Simulation summary

Cl transfer from adsorbed cyclo[CH(SiCl3)CHCHCHCH] to the Si-terminated IrSi(011) surface (indexed with b < a < c) to form adsorbed cyclo[CH(SiCl2)CHCHCHCH] by rev-vdW-DF2 (remark: not checked against measurements) → ΔrE for separately adsorbed species -1.70 eV
tetragonal Ru2Al3 in #139, Cl at a vacancy trap on the Al sublattice, most stable of the nonequivalent Al vacancy sites by RPBE on rescaled r2SCAN geometries (remark: not checked against measurements) → base-10 logarithm of the number of vacancies per host atom needed to bind half of the chlorine atoms at 100 °C -58.5, base-10 logarithm of the number of vacancies per host atom needed to bind half of the chlorine atoms at 400 °C -32.7, base-10 logarithm of the number of vacancies per host atom needed to bind half of the chlorine atoms at 800 °C -20.7
β-Si3N4(10-10) with NH2 and NH coverages of 4.5 and 4.5 nm⁻², recoil ejection of Si(NH2) from the surface, 1.32 nm² cell, 0 K, one simulation of a 18.95 eV kick along the outward normal to the whole Si(NH2) unit, which is anchored by 3 Si-N bonds and whose Si sits 2.23 Å below the top atom by r2SCAN molecular dynamics → maximum restoring force on Si(NH2) 9.75 eV/Å, upward displacement of the Si(NH2) at maximum restoring force 0.930 Å, polar emission angle of Si(NH2) on clearing the surface 20 °, E_trans,∥(Si(NH2)) on clearing the surface 0.27 eV, rotational and vibrational kinetic energy of Si(NH2) on leaving the surface 0.33 eV, E_kin of the slab at the instant the ejected Si(NH2) clears the surface 1.96 eV
alpha-Al2O3, complex of C substituting for Al and the H interstitial, charge -1, spin 1/2, about C1 symmetry, nucleus: O with 1 C at 1.40 Å and 3 Al at 1.83 to 2.20 Å, 1.4 Å from the atom with the most spin by PBEsol on HSE06 geometries (remark: this charge is never the stable one) → ¹⁷O isotropic hyperfine coupling constant -17.6 MHz, ¹⁷O dipolar hyperfine coupling T (A∥ = a_iso + 2T) -15.0 MHz, ¹⁷O CQ -7.42 MHz, N↑ − N↓ in the atom's Voronoi cell 0.084 electrons
amorphous Ga-Zn oxide (Ga:Zn = 1:2), O atom (bonded to 1 Ga and 2 Zn at 1.81 to 1.94 Å) (the higher in coupling of 2 such), defect-free, quenched sample 1 by r2SCAN meta-GGA (remark: such values missed their lab check; a learned potential made the glass) → nuclear quadrupole coupling constant C_Q of ¹⁷O 4.88 MHz, η (EFG) 0.52
the gas-phase reaction Te(OiPr)2 → Te(OH)(OiPr) + propene by PBE0-D3(BJ) → modulus of the imaginary harmonic frequency of the transition structure 1485 1/cm, breaking C-H bond length in the transition state 1.308 Å, breaking O-C bond length in the transition state 2.098 Å, O-H distance of the forming bond at the TS 1.329 Å
otherwise H-covered Ge(001)-2×1, reaction GeH4(g) → GeH3* + H* (dissociative adsorption; GeH3 goes to the Ge atom and H to the Sn atom) at the two atoms of one dimer (bare Ge and bare Sn), 2.56 nm² cell by HSE06-D3(BJ)//r2SCAN+rVV10 (remark: not checked against measurements) → adsorption energy prior to reaction, negative for binding -0.49 eV, energy change from the separated reactants to the product, at the best site located -1.66 eV
cubic Sc2Ir in #227, cell and coordinates from the r²SCAN meta-GGA by HSE06 + Boltzmann transport with a constant mean free path (remark: the same calculation in r2SCAN missed its lab check) → ordinary RH at 295 K (low-field limit, negative if electron-like) -9.34 ×10⁻¹⁰ m³/C
gas-phase ion-pair formation e⁻ + ZrMeCl3 → ZrCl3⁺ + CH3⁻ + e⁻ by B2GP-PLYP-D3(BJ)//ωB97X-D3(BJ) (remark: not checked against measurements) → Eth (thermochemical, 0 K) 10.87 eV
atomic H adsorbed on Al-terminated θ-CuAl2(001) precovered with 10.9 O per nm², 1.46 nm² surface supercell by rev-vdW-DF2 (remark: this method missed its lab check on clean surfaces; the surface itself rearranges; the layer has a lower arrangement that the search missed; may include a further rebuilding of the surface) → ΔEf (vs. H2(g)) -0.31 eV, adsorption energy relative to that on the clean surface (positive = destabilized) -0.21 eV
α-Ge, H interstitial, at the measured lattice, charge -1, C3v symmetry, atom: the defect's H, with 1 Ge as neighbours by r2SCAN meta-GGA (remark: the cell may be too small) → on-site force constant along the stiffest axis (all other atoms fixed) 7.51 eV/Å², on-site IFC (intermediate axis, other atoms fixed) 2.04 eV/Å², on-site force constant along the softest direction (all other atoms fixed) 2.04 eV/Å², harmonic zero-point energy difference (H minus D) 53 meV
thermal ALD of Ru on Ru(10-15) from Ru(trimethylenemethane)(CO)3, followed by O2, doses: 10 Pa for 2 s then 100 Pa for 10 s, with 5 s purges, tmm: trimethylenemethane by a mean-field microkinetic model on optB88-vdW//rev-vdW-DF2 (worse than guessing on published processes) (remark: this model missed its lab check; every site acts as a step edge in the model; the precursor already loosens a ligand as it lands; the model has no sink for the precursor's carbon, so any that stays limits growth; saturation is unsure, as dense layers rebuild the surface) → lowest deposition temperature within the ALD window, scanned from 50 to 400 °C 150 °C